Calculated properties

Sc2ZnAl3 in #194 was studied in SG4 (remark: doubtful: it includes the strain energy of another functional's geometry), where its formation energy equals -0.46 eV/atom.

Within WC, ZrNbGa in #129 (remark: doubtful: it includes the strain energy of another functional's geometry) is found to have a formation energy of -0.45 eV/atom.

Within mBEEF, Ag8In in #139 (remark: doubtful: it includes the strain energy of another functional's geometry) is found to have a formation energy of -0.03 eV/atom.

TiMo2AlC2 MAX phase was studied in HSE06 (remark: doubtful: it includes the strain energy of another functional's geometry), where its formation energy equals -0.54 eV/atom.

Within r2SCAN, Sc4AsSe3 in #139 is found to have a formation energy of -1.80 eV/atom.

YCo2Ga2 in I4/mmm was studied in HSE06 (remark: doubtful: it includes the strain energy of another functional's geometry), where its formation energy equals -0.22 eV/atom.

A sheet of SnP2O6F2 in P-3 (1 layer) was studied in r2SCAN (remark: doubtful: it includes the strain energy of another functional's geometry), where its formation energy equals -2.43 eV/atom.

Within r2SCAN, BiNbO4 in C2/c is found to have a formation energy of -2.29 eV/atom.

Within PBEsol, SrLa4Te5 in I4/mmm is found to have a formation energy of -1.62 eV/atom.

Within HSE06, In5GaN4Sb2 in #8 is found to have a formation energy of 0.17 eV/atom.

Within GAM, NaLiTe in #62 is found to have a formation energy of -0.73 eV/atom.

BaAgSeF in P4/nmm was studied in HSE06, where its formation energy equals -2.21 eV/atom.